DFT results

When In4GaAlN6 [Cm] is calculated with r2SCAN meta-GGA, the mean interatomic distance between gallium and its 4 nearest neighbouring atoms is 1.956 Å and the mean interatomic distance between indium and its 4 nearest neighbouring atoms is 2.166 Å.
When AlGaIn3Sb5 [Pm] is calculated with r2SCAN meta-GGA, the mean interatomic distance between gallium and its 4 nearest neighbouring atoms is 2.691 Å and the mean interatomic distance between indium and its 4 nearest neighbouring atoms is 2.816 Å.
We ran r2SCAN meta-GGA on GaIn2Sb3 [Pm] and found that its mean interatomic distance between gallium and its 4 nearest neighbouring atoms is 2.700 Å.
When Al5Ga2PAs6 [Cm] is calculated with DFT (PBE), the mean interatomic distance between gallium and its 4 nearest neighbouring atoms is 2.484 Å.